Simulation summary

CdV2O6 in Pbcn, (311) surface by r²SCAN+rVV10 -> surface energy 0.9 J/m²